Calculated properties

According to BEEF-vdW, Ti2FeIr2CuGa2 (P-4m2) (-1.5% biaxial strain in the (001) plane) (remark: doubtful) has an energy difference ΔE with respect to the unstrained lattice of 4.930 meV atom⁻¹ and a mean biaxial stress (tension positive) of -3.447 GPa. According to PBEsol, Cs2RbKCd4P4 (C2/m) (+1% biaxial strain in the (010) plane) has an energy difference ΔE with respect to the unstrained lattice of 0.979 meV atom⁻¹ and a mean biaxial stress (tension positive) of 0.621 GPa. According to SevenNet-l3i5 (machine-learned potential), NiCo6Ge (P-6m2) (+0.75% biaxial strain in the (0001) plane) has an energy difference ΔE with respect to the unstrained lattice of 1.373 meV atom⁻¹ and a mean biaxial stress (tension positive) of 2.586 GPa. At the rev-vdW-DF2 level, rhombohedral graphite (carbon) (R-3m) (+1% uniaxial strain along [0001]) shows an energy difference ΔE with respect to the unstrained lattice of 0.054 meV atom⁻¹ and a longitudinal stress in uniaxial tension (+) or compression (−) of 0.373 GPa. According to MACE-MPA-0 (machine-learned potential), orthorhombic MnAl6 (+2.4% shear strain between [001] and [100]) has an energy difference ΔE with respect to the unstrained lattice of 0.897 meV atom⁻¹ and a tangential stress of 0.800 GPa. At the LDA level, Pb2CdBr6 (P-31m) (-1.5% uniaxial strain along [11-20]) shows an energy difference ΔE with respect to the unstrained lattice of 0.517 meV atom⁻¹ and a longitudinal stress in uniaxial tension (+) or compression (−) of -0.365 GPa. According to r2SCAN+D3(BJ), W3S2Se2Te2 (P3m1) (-2% biaxial strain in the (0001) plane) has an energy difference ΔE with respect to the unstrained lattice of 13.25 meV atom⁻¹ and a mean biaxial stress (tension positive) of -4.989 GPa. According to r2SCAN+D3(BJ), C6Al2Cl10N2S4 (P-1) (+1% uniaxial strain along [001]) has an energy difference ΔE with respect to the unstrained lattice of 0.079 meV atom⁻¹ and a longitudinal stress in uniaxial tension (+) or compression (−) of 0.079 GPa. At the r²SCAN level, InMnVF6 (P312) (-1.2% uniaxial strain along [11-20]) (remark: doubtful: the cells may be in different spin or electronic states, so their differences needn't come from the stated change) shows an energy difference ΔE with respect to the unstrained lattice of -24.70 meV atom⁻¹. According to r²SCAN, Ag2CuInS4 (I-42m) (+0.8% biaxial strain in the (001) plane) has an energy difference ΔE with respect to the unstrained lattice of 0.442 meV atom⁻¹ and a mean biaxial stress (tension positive) of 0.360 GPa. According to MACE-MPA-0 (machine-learned potential), V (Im-3m) (+0.75% uniaxial strain along [111]) has an energy difference ΔE with respect to the unstrained lattice of 0.050 meV atom⁻¹ and a longitudinal stress in uniaxial tension (+) or compression (−) of 0.158 GPa. At the PET-OMat-S+D3(BJ) (machine-learned potential) level, Cd4SeTeS2 (Amm2) (+1.6% biaxial strain in the (100) plane) shows an energy difference ΔE with respect to the unstrained lattice of 3.372 meV atom⁻¹ and a mean biaxial stress (tension positive) of 1.191 GPa. According to PET-OMat-S (machine-learned potential), Gd2CN2O2 (P-3m1) (+1.5% biaxial strain in the (0001) plane, other dimensions held) has an energy difference ΔE with respect to the unstrained lattice of 4.735 meV atom⁻¹ and a mean biaxial stress (tension positive) of 3.337 GPa. According to r²SCAN, Cu2CdSnTe4 (I-42m) (-1.2% biaxial strain in the (110) plane) has an energy difference ΔE with respect to the unstrained lattice of 2.575 meV atom⁻¹ and a mean biaxial stress (tension positive) of -1.102 GPa. At the r2SCAN+rVV10 level, Sn2PtTe6 (P-3m1) (-1.2% biaxial strain in the (10-10) plane) (remark: doubtful) shows an energy difference ΔE with respect to the unstrained lattice of 1.615 meV atom⁻¹. According to r²SCAN, kesterite Ag2ZnSiS4 (-1.5% biaxial strain in the (001) plane) has an energy difference ΔE with respect to the unstrained lattice of 1.982 meV atom⁻¹ and a mean biaxial stress (tension positive) of -0.998 GPa.